Calculated properties

## Mg2RhGa (P63/mmc), substitutional Si impurity at the Ga site (Si_Ga), 1 in 8
HSE12 results
density of electronic states g(E) within roughly 0.4 eV on either side of the Fermi level: 0.401 states/eV per atom

## Mg2Rh2Zn (P4/mbm), neutral Zn vacancy, 40-atom cell
r2SCAN+SOC results
density of electronic states g(E) within roughly 0.4 eV on either side of the Fermi level: 0.575 states/eV per atom

## Nb2Co3Cu (R-3m), neutral Co vacancy, 24-atom cell
PBEsol results
density of electronic states g(E) within roughly 0.4 eV on either side of the Fermi level: 1.355 states/eV per atom
spin polarization near EF: -1.29 %
total magnetic moment per cell: 0.468 μ_B
highest spin magnetic moment among all atomic sites: 0.376 μ_B

## Nb14VPt (P4/mmm)
r2SCAN+D3(BJ) results
density of electronic states g(E) within roughly 0.4 eV on either side of the Fermi level: 1.018 states/eV per atom

## 4Hb-tantalum disulfide (P63/mmc), substitutional Sb impurity at the S site (Sb_S) (site 1 of 2), 1 in 24
LDA results
density of electronic states g(E) within roughly 0.4 eV on either side of the Fermi level: 0.529 states/eV per atom

## Sc5ZrSb6 (C2/m)
N12 results
density of electronic states g(E) within roughly 0.4 eV on either side of the Fermi level: 0.332 states/eV per atom

## Rh5Sn3 (Cmmm)
HSE06 results
density of electronic states g(E) within roughly 0.4 eV on either side of the Fermi level: 0.348 states/eV per atom

## Ag12InAl3 (P4/mmm)
HSE06 results
remark: doubtful
density of electronic states g(E) within roughly 0.4 eV on either side of the Fermi level: 0.277 states/eV per atom

## Zr2AlFe7Au2 (Pm), far pair
PBEsol results
density of electronic states g(E) within roughly 0.4 eV on either side of the Fermi level: 0.873 states/eV per atom
spin polarization near EF: -32.05 %
total magnetic moment per cell: 23.98 μ_B
highest spin magnetic moment among all atomic sites: 2.034 μ_B
E_int of the pair (< 0 for attraction): 0.132 eV

## HfZrCS (P-3m1)
HSE06 results
density of electronic states g(E) within roughly 0.4 eV on either side of the Fermi level: 0.174 states/eV per atom

## Au12Ge (Im-3), substitutional Pd impurity at the Au site (Pd_Au), 1 in 24
HSE06 results
remark: doubtful
density of electronic states g(E) within roughly 0.4 eV on either side of the Fermi level: 0.303 states/eV per atom

## Pt2BiSb (P-6m2)
r2SCAN results
density of electronic states g(E) within roughly 0.4 eV on either side of the Fermi level: 0.477 states/eV per atom

## TaW3S7Se (Cm), neutral S vacancy (V_S) (site 2 of 7), 24-atom cell
HSE06+D3(BJ) results
density of electronic states g(E) within roughly 0.4 eV on either side of the Fermi level: 0.211 states/eV per atom

## CoPt3Al4 (Im-3m)
r2SCAN results
density of electronic states g(E) within roughly 0.4 eV on either side of the Fermi level: 0.278 states/eV per atom
spin polarization near EF: -0.50 %
arithmetic mean of the Voigt and Reuss shear moduli: 58.88 GPa
Hill-averaged Young's modulus: 160.5 GPa
highest spin magnetic moment among all atomic sites: 1.536 μ_B
mixing enthalpy with respect to Pm-3m CoAl and Pm-3m PtAl: -16.16 meV atom⁻¹

## SrCa4Ag2 (P21/m), neutral Ca vacancy (V_Ca) (3-fold site), 28-atom cell
HSEsol results
density of electronic states g(E) within roughly 0.4 eV on either side of the Fermi level: 0.690 states/eV per atom

## MgCu2V2O8 (C2/m)
PBEsol results
remark: not the ground state
density of electronic states g(E) within roughly 0.4 eV on either side of the Fermi level: 0.200 states/eV per atom
spin polarization near EF: -51.82 %
highest spin magnetic moment among all atomic sites: 0.519 μ_B